Computed values

substitutional N on an O site near the amorphous SiO2/amorphous InGaZnO4 interface, 2.5 Å from interface 1 in a-InGaZnO4, coordinated by 1 Ga, 1 In and 1 Zn | TASK (remark: one site in one model; a metastable level in HSE06; the glass itself may hold the carrier; includes a wider rearrangement of the stack; not converged with the cell's size; the same calculation in HSE06 missed its lab check) | defect level (+1/0) above E_V of a-InGaZnO4 0.41 eV
extra O atom at an interstitial site near the amorphous Al2O3/amorphous InGaZnO4 interface, 1.5 Å inside amorphous InGaZnO4 from interface 2, 1×Al + 1×O bonding in charge state 0, 1×Al + 2×In in charge state -2 | HSE06 (remark: one site in one model; a metastable level; includes a wider rearrangement of the stack; not converged with the cell's size; this method missed its lab check) | defect level (-1/-2) above E_V of a-InGaZnO4 1.22 eV | (-1/-2) charge transition level below the CBM of amorphous InGaZnO4 1.40 eV | defect level (-1/-2) above E_V of a-Al2O3 1.10 eV | (-1/-2) charge transition level below the CBM of amorphous Al2O3 4.33 eV